According to r2SCAN+D3(BJ)-ATM, a (11-20)-oriented KO3Br surface [R3m, rhombohedral] (film 17.8 angstroms in thickness) has a CBM depth below vacuum of 2.4 eV.
At the vdW-DF-C09 level, a (111)-oriented LaIn3 surface [Pm-3m, cubic] (film 8.3 angstroms in thickness) shows a DOS within ~0.2 eV of E_F of 0.942 states/eV per atom.